DFT results

Task: estimate the PBE0-D3(BJ)/SMD//B3LYP-D4 with 12 explicit outer waters result for the deprotonation of C4H8NO4⁺ to C4H7NO4 and H⁺ in aqueous solution (ligand, in any protonation state: iminodiacetate) (remark: the method's mean absolute error on like measurements is 1.6 log units).
Answer: pKa value at 25 °C 0.0

Task: estimate the ωB97M-V/SMD//B3LYP-D4 with 12 explicit outer waters result for the aqueous equilibrium [Fe(C2H6O7P2)(H2O)5]⁺ ⇌ [Fe(C2H6O7P2)(OH)(H2O)3] + H2O + H⁺ (ligand, in any protonation state: 1-hydroxyethane-1,1-diphosphonate) (remark: this method missed its lab check; the method's mean absolute error on like measurements is 1.6 log units).
Answer: pKa value at 25 °C 2.2 and ΔrG⦵(25 °C) 12.7 kJ mol⁻¹